Computed values

When the (001) Ca2CdO3 surface [Immm] (5.0 Å thick film) is calculated with r2SCAN, the electron affinity is 1.88 eV.
We ran r2SCAN on a neutral Pt vacancy (site 1 of 4) in Pt9ZnIn2 [P4/mmm] (24-atom cell) and found that its density of states within about 0.4 eV of the Fermi energy is 0.740 states/eV per atom.
When substitutional Al on the In site in beta-InSe (site fraction 1/16) is calculated with r2SCAN+D3(BJ), the substitution energy is -0.30 eV.
When the (100) Co2Pt2Ni3 surface [C2/m] (4.0 Å thick film) is calculated with PBEsol+SOC, the net magnetization is 1.00 μB/atom.
We ran SevenNet-l3i5 (machine-learned potential) on substitutional Cd on the Al site in CoPt2Al [P4/mmm] (site fraction 1/8) and found that its substitution energy is 2.04 eV.
When NpRh3 [R-3m] is calculated with HISS, the net magnetization is 0.79 μB/atom.
We ran HSE06 on the (100) SrNi2P2 surface [I4/mmm] (7.8 Å thick film) and found that its density of states within about 0.2 eV of the Fermi energy is 0.398 states/eV per atom.
When a neutral Nb-on-Ta antisite (site 1 of 2) in Ta2NbV3N6 [P-6] (36-atom cell, from the pure elements) is calculated with r2SCAN, the E_form is 0.11 eV.
We ran HSE06+D3 on a 2D slab of P2S3 [Pmn21] (number of layers: 4) and found that its ionisation energy is 6.69 eV.
We ran r2SCAN+SOC on a neutral B interstitial in Au7Cu2 [P-62m] (cell size N_atoms = 27) (remark: doubtful) and found that its density of states within about 0.4 eV of the Fermi energy is 0.290 states/eV per atom.
When the (110) ordered CoGa0.8Al0.2 surface [P4/mmm] (8.0 Å thick film) is calculated with PBEsol, the density of states within about 0.2 eV of the Fermi energy is 0.764 states/eV per atom.
When a neutral H interstitial in La2CuZn4Ga3 [P-4m2] (30-atom cell) is calculated with r2SCAN, the maximum host-atom displacement Δr_max is 0.103 Å.
We ran TASK on Ga2Al3As2Sb3 [R3m] and found that its m_e* is 0.10 m₀.
We ran r2SCAN on the (100) Ir2Co4Pt surface [Imm2] (3.9 Å thick film) and found that its calculated energy gap is 0.00 eV.
We ran PBEsol on the (100) SrPdAl3 surface [I4mm] (6.5 Å thick film) and found that its work function is 3.54 eV.
We ran MS-PBEl on the (110) ZrAg2In surface [P4mm] (6.8 Å thick film) and found that its work function is 4.01 eV.
When the (11-20) NaGeP surface [P63mc] (10.9 Å thick film) is calculated with r2SCAN+rVV10, the electron affinity is 3.18 eV.
When MgScPt4Si2 [Amm2] is calculated with r2SCAN+SOC, the density of states within about 0.4 eV of the Fermi energy is 0.286 states/eV per atom.
When LuBiO4 [P21/c] is calculated with r2SCAN, the direction-averaged hole mass m_h (harmonic mean) is 3.157 m₀.
We ran GAM on the (110) MgGa2GeO6 surface [C2/c] (12.9 Å thick film) and found that its ionisation energy is 7.24 eV.
We ran r2SCAN on Sc2Pt4AlSi3 [P-4m2] and found that its unit-cell parameter a is 3.929 Å and its c-axis length is 10.60 Å.
When the (110) Ba2LaAu surface [P4mm] (13.8 Å thick film) is calculated with BEEF-vdW, the work function is 2.58 eV.
When YHfTiRh3 [I4/mmm] is calculated with PBEsol, the atomic volume is 16.9 Å³ per atom.
We ran HSE06 on a (11-20) film of Ca2SF2 (about 10 Å thick (on the ordered crystal's own axes), with Sr for the outermost Ca) and found that its calculated energy gap is 3.57 eV.
When substitutional Sn on the Bi site (site 2 of 2) in LaScBi2O6 [R3] (site fraction 1/6) is calculated with LDA (remark: doubtful: it includes the strain energy of another functional's geometry), the substitution energy is 0.07 eV.
We ran HSE06 on Pd4Cu3In2 [C2/m] and found that its density of states within about 0.4 eV of the Fermi energy is 0.274 states/eV per atom.
When the (100) Ni5Ge surface [C2/m] (11.0 Å thick film) is calculated with r2SCAN+rVV10, the net magnetization is 0.35 μB/atom.
We ran r2SCAN+SOC on the (110) surface of Mg2Y3Ag [P4/mmm] (10.4 Å film) and found that its work function is 3.61 eV.
We ran r2SCAN+SOC on the (100) Sc2Ga3AlN6 surface [C2/m] (9.1 Å thick film) and found that its calculated energy gap is 1.51 eV.
When TaCrMo4 [P2/m] is calculated with r2SCAN, the density of states within about 0.4 eV of the Fermi energy is 0.551 states/eV per atom, the G_Hill is 113.2 GPa, the aggregate Young's modulus Y (VRH) is 295.9 GPa, the Hill-averaged Poisson ratio is 0.307, the polycrystalline P-wave velocity is 6.039 km s⁻¹ and the polycrystalline transverse sound velocity is 3.189 km s⁻¹.
We ran HSE06+D3 on a 2D slab of InS [R-3m] (1-layer) and found that its calculated E_g (direct) is 2.715 eV and its direction-averaged hole mass m_h (harmonic mean) is 4.008 m₀. Experimentally, bulk InS (β, orthorhombic) has a smallest direct gap of 2.58 eV.
When a neutral Zr vacancy in CsCuZrSe3 [Cmcm] (36-atom cell, from the pure elements) is calculated with r2SCAN+rVV10, the E_form is 7.07 eV.